At the HSEsol level, MgPb7Se8 (P-1) shows a computed width of the largest electronic gap close to EF of 0.919 eV and a computed energy separation between the highest filled and lowest empty states of 0.919 eV.

At the r2SCAN level, In6GaP3Sb4 (Cm) shows a volume of 30 A^3/atom.

According to AM05, LuScMn2Fe2C4 (C2) has a density of electronic states g(E) within roughly 0.4 eV on either side of the Fermi level of 0.584 states/eV per atom.

At the r2SCAN level, the Mg(Ga)× defect (4-fold site) in MgZnGa4O8 (C2/m) (28-atom cell) shows a net μ_spin per cell of 1 μ_B and a largest on-site spin moment of 0.209 μ_B.

According to r2SCAN+SOC, W5Ag3 (Immm) has a density of electronic states g(E) within roughly 0.2 eV on either side of the Fermi level of 0.650 states/eV per atom.

At the r2SCAN+D3(BJ) level, a (100)-oriented Sc2PdSi2 surface (P4/mbm) (12.6 Å film) shows a surface energy of 2.0 J m-2.

At the r2SCAN level, a (100)-oriented LaNi2BiSb surface (P4/nmm) (9.1 Å film) shows a nearest-neighbor distance averaged over all atoms of 2.597 Å, a slab thickness between the outermost nuclei of 7.644 Å and a shortest interatomic distance of 2.506 Å.

According to MACE-MPA-0 (machine-learned potential), NbIr3AlSi (I4/mmm) has a polycrystalline transverse sound velocity of 2.864 km s⁻¹ and an elastic-constant Debye temperature TD of 394.4 K.

At the GAM level, a (100)-oriented TiMo6 surface (Fmmm) (7.8 Å film) (remark: doubtful: it includes the strain energy of another functional's geometry) shows a surface energy of 3.7 J m-2.

At the LDA level, the V(As)× defect (site 3 of 5) in In7GaAs5Sb3 (R3m) (48-atom cell, from the pure elements) (remark: doubtful: it includes the strain energy of another functional's geometry) shows an E_f of 2.6 eV.

At the r2SCAN level, Au3InSb2 (Cmcm) shows a heat of formation of -0.1 eV per atom.

At the HSE06 level, a (110)-oriented Y2CoZn surface (P4/mmm) (4.8 Å film) (remark: doubtful) shows a density of electronic states g(E) within roughly 0.2 eV on either side of the Fermi level of 0.526 states/eV per atom.

According to HSE06, the (10-10) surface of LaPdGa (P-62m) (6.2 Å film) has a computed bandgap of 0.0 eV.

According to HSE06, the (001) surface of Mg2CuAs2O8 (P-1) (18.6 Å film) has a surface energy of 0.4 J m-2.

According to PET-OMat-S (machine-learned potential), Sr2VInAl2S8 (P-42m) has a polycrystalline transverse sound velocity of 2.244 km s⁻¹ and an elastic-constant Debye temperature TD of 253.7 K.

At the r2SCAN level, the (010) surface of Pb6Se5 (C2/m) (6.3 Å film) shows an electron affinity of 4.8 eV.

According to mBEEF, the V(Sb)× defect (next to 5 Ga and 2 Sb) in InGa3AsSb3 (Cm) (32-atom cell, from the pure elements) (remark: doubtful: it includes the strain energy of another functional's geometry) has an E_f of 0.6 eV.

At the rev-vdW-DF2 level, PtTa2Te6 (P-1) shows a volume of 27 A^3/atom.

At the PBEsol level, a neutral In-on-Al antisite in ZrZnInAl (Pmmm) (32-atom cell, from the pure elements) shows an E_f of 0.3 eV.

At the TM level, the Hg(Cd) defect in Fr2CdSe2 (Ibam) (1 in 6) (remark: doubtful: it includes the strain energy of another functional's geometry) shows a substitution energy E_sub of 0.7 eV.

At the r2SCAN level, As substituting for N in Ti3InN (Cmmm) (1 in 6) shows a density of electronic states g(E) within roughly 0.4 eV on either side of the Fermi level of 0.657 states/eV per atom.

According to PBEsol, a (111) thin film of Y6Al2C (about 11 Å thick (on the ordered crystal's own axes), with Ga for the outermost Al) has a work function Φ of 3.6 eV.

According to HSE06, a (001)-oriented SrCaAg surface (C2/m) (21.7 Å film) has a density of electronic states g(E) within roughly 0.2 eV on either side of the Fermi level of 0.664 states/eV per atom.

At the r2SCAN level, Ta6VMo5C2N6 (Cm) (far pair) shows a shortest V···V pair distance d_min of 6.524 Å.

At the PET-OMAD-S (machine-learned potential) level, a neutral Sn interstitial in La3IrPd2Sn3 (P-62m) (27-atom cell, from the pure elements) shows an E_f of 2.3 eV.

At the r2SCAN level, SrAgF4 (I4/mcm) shows a computed bandgap of 0.0 eV.

At the r2SCAN level, a (11-20)-oriented V2RhC surface (P6_3/mmc) (7.1 Å film) shows a work function Φ of 4.0 eV.

According to LDA, a (001)-oriented Au2Ag8Zn surface (C2/m) (12.3 Å film) has a work function Φ of 4.6 eV.

At the r2SCAN level, a (110)-oriented TiVCrMn surface (P4mm) (8.2 Å film) (remark: doubtful: the cells may be in different spin or electronic states, so their differences needn't come from the stated change) shows a density of electronic states g(E) within roughly 0.2 eV on either side of the Fermi level of 1.314 states/eV per atom.

According to HSE06, the As(Se)× defect in a sheet of AsSeCl (36-atom cell) (remark: doubtful) has an IP of 6.0 eV.

At the HSE06 level, a (001)-oriented lanthanum vanadate surface (I4_1/a) (11.9 Å film) shows an electron affinity of 3.2 eV.

At the PBEsol level, the (11-20) surface of HgSnS (P3m1) (7.9 Å film) (remark: doubtful: the reference from which the result counts may be unsound) shows a surface energy of 0.2 J m-2.